Within DFT (r2SCAN), gamma-Ni31Si12 is found to have a cohesive energy of 5.12 eV per atom.
Ti3O5(OH)2 (C2/m) was studied in r²SCAN+rVV10, where its cohesive energy equals 5.99 eV per atom.
CoPt3 (Pm-3m) was studied in DFT (r2SCAN), where its cohesive energy equals 5.58 eV per atom.
Within DFT (r2SCAN), kagome Fe3Sn2 (R-3m) is found to have a cohesive energy of 4.01 eV per atom.